Calculated properties

Br3 Mn1 Na1 (space group R-3, rhombohedral) was studied in r2SCAN+U+rVV10, where its hole mass (in the ab plane) equals 3.4 m_e.
Within r²SCAN, ScZr2 (space group C2/c) is found to have a volume of 23.7 Å³ per atom.
Within r²SCAN, Ba2LaF8 (space group I4/mmm) is found to have a quadrupole coupling size (La) of 23.8 MHz and a highest NQR line (La) of 5.04 MHz.
Within r2SCAN+rVV10 shifted to the HSE06 gap, B1 Rb1 S2 (space group R-3c, rhombohedral) is found to have a refractive index at long wavelengths of 1.90, an electronic permittivity of 3.63, a refractive index at 589 nm of 1.97, a birefringence at long wavelengths of 0.326, a birefringence at 589 nm of 0.380 and a Abbe number of 18.
Within r²SCAN, Ba1 Na2 O4 Sn1 (space group I-42m, tetragonal) is found to have a distance to the next valence band of 0.06 eV.
Al1 Sb1 V6 (space group Pm-3, cubic) was studied in r²SCAN, where its bulk modulus equals 175 GPa.
RbAgMnCl5 (space group C2/c) was studied in r2SCAN+U+rVV10, where its calculated band gap equals 0.33 eV.
In3 Mg2 Sr1 (space group Cmcm, orthorhombic) was studied in r²SCAN, where its mean Bader basin volume (Sr) equals 22.7 Å³, its mean Bader basin volume (Mg) equals 9.2 Å³ and its mean Bader basin volume (In) equals 41.7 Å³.